TASK gives BaMg2P2O8 (space group P-3, trigonal) (under biaxial strain of -1% in the (0001) plane) an electron effective mass m* of 0.55 m_e.